Computed values

crystal & system & functional & average anion displacement relative to the cations [Å] & path-averaged effective charge of an anion [e] \\
\hline
polar o-HfO₂ co-doped on the cation sublattice with Sc (12.5%) and W (6.25%) & zero external stress, one special quasi-random Hf₂₆Sc₄W₂O₆₄ cell, domain-wall-free switching with interchange of the spacer and polar layers & r2SCAN+rVV10 & 0.531 & -1.94 \\
wurtzite GaN with Li on 4.17% of the cation sites and Nb on 4.17% of the cation sites & stress-free, one quasi-random Ga44Li2Nb2N48 cell, uniform polarization reversal through the layered hexagonal structure & r2SCAN+rVV10 & 1.264 & -2.98 \\
polar orthorhombic (Pca21) HfO2 with Gd on 12.5% of the cation sites and compensating vacancies on 3.12% of the O sites & (111) film at +2% biaxial strain, one quasi-random Hf28Gd4O62 cell, uniform polarization reversal with oxygen crossing the cation planes, through Pbcm & r2SCAN+rVV10 & 0.802 & -2.02 \\
HfO₂:Gd (Pca2₁, 6.25% cation-site substitution, 1.56% of O sites vacant for charge balance) & (111) epitaxial film, biaxial strain of -1%, alloy modelled by one Hf₃₀Gd₂O₆₃ SQS, spatially uniform switching where the spacer layers turn polar and the polar layers turn into spacers & r2SCAN+rVV10 & 0.557 & -1.95 \\